| Crystal | System | Theory | Remark | q_TS(Ta) of the reacting atom (Bader) [e] | q_TS(C) of the reacting atom (Bader) [e] | q_TS(Cl) of the reacting atom (Bader) [e] |
|---|---|---|---|---|---|---|
| Ta-terminated θ-TaN(0001) surface, free of adsorbates | etch step CH3Cl(g) → CH3 (on 3 Ta) + Cl (on 3 Ta) (CH3Cl breaking its C-Cl bond), 0.89 nm² surface cell | r2SCAN+rVV10 | the surface is metastable, as it has a lower form | 0.97 | -0.09 | -0.60 |